Calculated properties

r²SCAN on r²SCAN+rVV10 geometries run on Cl-covered Ge(100)-p(2×1) with all dimers doubly occupied (one Cl per dimer Ge), surface Ge atom (bonded to Cl and 3 Ge; 2.0 Å below the surface's top heavy atom; one of 8 alike) finished: Ge Bader charge (ground state) = 0.51 e, Bader atomic charge q(Ge) in the core-hole final state, hole charge counted = 0.24 e